Simulation summary

Nb substituting for one Si atom at a depth of 4.2 Å in Si-terminated RhSi(011) (MnP structure) (axes b < a < c) was studied in rev-vdW-DF2 (remark: a whole plane shifted sideways, so it may depend on the slab's size), where its perpendicular height of niobium measured from the outermost atoms of the clean surface equals -4.24 Å, its distance of Nb from the ideal lattice position equals 0.57 Å, its closest niobium–rhodium contact distance equals 2.44 Å, its closest niobium–silicon contact distance equals 2.83 Å, its partial charge on Nb from Bader analysis equals 1.36 e and its greatest distance moved by a host atom equals 0.62 Å. Within LAK with a full core hole on r2SCAN geometries, an O atom (of a hydroxyl; neighbours Ga at 1.94 Å (which has 4 O), Zn at 2.11 Å (4 O), Zn at 2.14 Å (4 O); H at 0.974 Å; 0.97 Å from the defect) at interstitial H (charge +1; as a hydroxyl; nearest metals Ga at 2.4 Å, Zn at 2.5 Å, Zn at 2.6 Å, Ga at 2.8 Å and Ga at 3.1 Å) in amorphous gallium-zinc oxide (2:1 Ga:Zn) (1 eV broadening, energy scale calibrated to ZnO's measured peak) (remark: not checked against measurements; a learned potential made the glass) is found to have a peak photoabsorption cross section in the single-peaked O K-edge spectrum of 1.72 Mb.